DFT results

[PBE+D4] MgZnAs2O7 [C2/m], C2 order with 67% unlike pairs (remark: doubtful: it includes the strain energy of another functional's geometry): ΔE relative to the C2 ordered structure (100% unlike pairs) = 1.977 meV/atom
[MACE-MPA-0 (machine-learned potential)] ordered Hf0.5Zr0.5O2 [Pmmn, #59], -0.8% biaxial strain in the (001) plane: cell volume per atom = 11.4 A^3/atom
[PET-MAD-S 1.6 (machine-learned potential)] ordered Mg0.125Hg0.25Zn0.625Te [P3m1, #156]: C44 = 15.48 GPa
[GGA-PBE] MoC2 [P6222, #180] (remark: doubtful: it includes the strain energy of another functional's geometry): enthalpy of formation = 1.20 eV per atom
[r²SCAN] titanium dioxide-II: G_VRH = 97.22 GPa, Young's modulus (Voigt–Reuss–Hill average) = 255.8 GPa, Poisson's ratio (Hill) = 0.316, longitudinal sound velocity vl (polycrystalline) = 9.151 km s⁻¹, transverse sound velocity vt of the polycrystalline aggregate = 4.751 km s⁻¹; vs experiment: TiO2 (phase not stated): Young's modulus 290 GPa (ceramic), Poisson's ratio 0.28 (polycrystal, 298 K), longitudinal speed of sound 9.26 km/s (298 K); TiO2 (rutile, P42/mnm): shear modulus 110 GPa (298 K), transverse speed of sound 5.14 km/s (polycrystal, Hill average from single-crystal data)
[RPBE] hexagonal tungsten mononitride [P-6m2, #187]: enthalpy of formation = 0.10 eV per atom; vs experiment: formation enthalpy -24.5 kJ/mol (δ, WC-type, 298 K)
[SevenNet-0 (machine-learned potential)] InGa2AlO6 [R3] (remark: without LO-TO splitting): maximum zone-center phonon frequency (no LO-TO splitting) = 645 cm-1
[r²SCAN] Ba2SrSi6N2O12 [P3], at 6 GPa: mh* (harmonic average over directions) = 2.029 m₀
[GGA-PBEsol] VCr3TaN5 [Cm, #8], +1.2% uniaxial strain along [010]: calculated E_gap = 0.00 eV
[GGA-PBEsol] ordered In0.4Ga0.6N [C2, #5], -1% uniaxial strain along [010]: cell length a = 10.45 angstrom, b = 4.650 angstrom, unit cell dimension c = 7.402 angstrom, crystallographic density Dx = 6.591 g cm⁻³, mean nearest-neighbor separation = 1.989 angstrom, minimum first-shell distance around Ga = 1.947 angstrom
[PBE+D3(BJ)] ordered Hf0.5Zr0.5S2 [P-3m1, #164], on the lattice of HfTiS4: G_VRH = 38.57 GPa, Young's modulus (Voigt–Reuss–Hill average) = 95.55 GPa, C11 = 176.2 GPa, C12 = 42.29 GPa, C13 = 18.59 GPa
[GGA-PBEsol] ordered MgSe0.5Te0.5 [R3m, #160]: bulk modulus B = 41 GPa